Computed values

Calculations on an O vacancy with added 2 H near the interface of amorphous HfO2 on amorphous SiO2 (2.0 Å into the amorphous HfO2 from interface 1) with HSE06 (remark: one site in one model; not checked against measurements) yield a BE (positive if bound) vs. 2 separate interstitial H 3.8 Å into a-HfO2, EF set at the a-HfO2 CBM of -3.25 eV.